First-principles data

- Co3Cr(PO4)4 (space group Pm): r2SCAN+U shear modulus of elasticity 59.4 GPa, E 139 GPa, Poisson's ratio ν 0.17, theoretical density 3.82 g/cm^3, inverse volume compressibility 68.7 GPa, universal anisotropy index (5G_V/GR + KV/KR − 6) 0.27
- Cd2ZnPuO6 (space group R3, #146): r2SCAN shifted to the HSE06 gap calculated blueshift of the absorption onset from the bandgap 0.03 eV, direct absorption edge (α = 10 μm⁻¹) 3.57 eV, coefficient of direct absorption for 589 nm light 0.00 per μm, η_max of an ideal 0.5 μm thick solar cell (direct transitions only) 7.3 %
- Na2ScSbS4 (space group Imma, #74): r2SCAN electric field gradient Vzz at Sc -0.84 ×10²¹ V/m², (Vxx − Vyy)/Vzz at the Sc site 0.56, Sc NQCC (absolute value) 4.49 MHz, position of the highest-frequency peak in the scandium NQR spectrum 0.931 MHz, electric field gradient Vzz at Sb -2.13 ×10²¹ V/m², (Vxx − Vyy)/Vzz at the Sb site 0.21
- KHS2O7 (space group P2_1/c, #14): r2SCAN C44 9.9 GPa, C55 11.3 GPa, C66 8.0 GPa, C15 -1.1 GPa, C25 3.8 GPa, C35 3.9 GPa
- Mg8Rh2Bi3 (space group Cmmm, #65): r2SCAN electric field gradient Vzz at Rh 1.76 ×10²¹ V/m², (Vxx − Vyy)/Vzz at the Rh site 0.27
- NaTa3N5 (space group Cmcm): HSE06 calculated E_gap 0.00 eV
- CaSbO2At (space group Cmcm, #63): r2SCAN energy offset between the first and second valence bands 0.00 eV
- RuIrB2 (space group P-6m2): r2SCAN λ_dip (reflectance) 410 nm, reflectance R(λ_dip) 37 %
- KTcF8 (space group P4/nmm, #129): r2SCAN effective hole mass parallel to the ab plane 12 m₀
- CuZnP2O7 (space group P-1): r2SCAN volume per atom 11.2 Å3/atom
- C4H6N4O (space group P21/c): r2SCAN+rVV10 shear modulus of elasticity 9.0 GPa, E 23.8 GPa, Poisson's ratio ν 0.31, theoretical density 1.51 g/cm^3, inverse volume compressibility 20.3 GPa, universal anisotropy index (5G_V/GR + KV/KR − 6) 2.0
- Sc4NiRh2Ga (space group R-3m, #166): r2SCAN imaginary part of the interband dielectric function at 3 eV 10, imaginary part of the interband dielectric function at 5 eV 12
- Zr3TaRu4 (space group Pmmm, #47): r2SCAN imaginary part of the interband dielectric function at 0.5 eV 59, imaginary part of the interband dielectric function at 0.75 eV 38, imaginary part of the interband dielectric function at 1 eV 28, imaginary part of the interband dielectric function at 1.25 eV 24, imaginary part of the interband dielectric function at 1.5 eV 20, imaginary part of the interband dielectric function at 2 eV 22
- TaSe5 (space group Cmcm, #63): r2SCAN+rVV10 resistivity–mean free path product along the worst axis 523 ×10⁻¹⁶ Ω m²
- HgTcO4Cl (space group C2/m): r2SCAN+rVV10 Cl NQCC (absolute value) 47.1 MHz, position of the highest-frequency peak in the chlorine NQR spectrum 23.7 MHz
- Sr3CoInO6 (space group R-3c): r2SCAN+U electron effective mass for density of states calculations 27 m₀, conduction-band effective DOS at 300 K 3.5e+21 cm^-3, splitting between the lowest and second-lowest conduction bands 0.00 eV, hole effective mass mh* 3.8 m₀, hole DOS effective mass 6.8 m₀, effective valence band density of states (300 K) 4.4e+20 cm^-3
- Mg2AgGa5 (space group I4/mmm, #139): r2SCAN imaginary part of the interband dielectric function at 3 eV 7.4, imaginary part of the interband dielectric function at 5 eV 1.9
- U2OsAl3 (space group P6_3/mmc, #194): r2SCAN average interband dielectric loss factor ε″ over the 800–2500 nm band 35
- ZrTi2Pd4As4 (space group Pm, #6): r2SCAN occupation n_4s per As atom 1.6, EF-referenced center of mass of the occupied As 4s partial DOS -12.03 eV, occupation n_4p per As atom 3.7, EF-referenced center of mass of the occupied As 4p partial DOS -4.12 eV
- BaPtGe (space group P2_13, #198): r2SCAN Ba 5d partial density of states at the Fermi level per eV per Ba atom 0.19, Pt 5d partial density of states at the Fermi level per eV per Pt atom 0.11, Ge 4s partial density of states at the Fermi level per eV per Ge atom 0.012, Ge 4p partial density of states at the Fermi level per eV per Ge atom 0.24
- CaRh2Zn9 (space group I41/amd): r2SCAN ratio of absorption cross-section to particle volume for a small sphere suspended in water at wavelengths of 400 to 700 nm 18 μm²/μm³, ratio of absorption cross-section to particle volume for a small sphere suspended in water at wavelengths of 700 to 1350 nm 4.0 μm²/μm³
- Rb2LiGaCl6 (space group P-3m1, #164): r2SCAN+rVV10 shifted to the HSE06 gap n(0) 1.72, electronic contribution to the dielectric constant 2.95, n at 589 nm 1.74, optical birefringence (λ → ∞) 0.000, optical birefringence at 589 nm 0.001, Abbe coefficient 44
- La4Pt3Ag (space group Pmm2, #25): r2SCAN occupation n_5d per La atom 2.1, EF-referenced center of mass of the occupied La 5d partial DOS -2.42 eV, occupation n_4f per La atom 0.2, EF-referenced center of mass of the occupied La 4f partial DOS -2.34 eV, occupation n_5d per Pt atom 8.9, EF-referenced center of mass of the occupied Pt 5d partial DOS -3.34 eV
- Ba2NpTaO6 (space group C2/m, #12): r2SCAN distance to the convex hull 2 meV/atom, cohesive energy of the solid 6.65 eV/atom, theoretical density 8.28 g/cm^3, formation energy per atom including spin-orbit coupling -3.287 eV/atom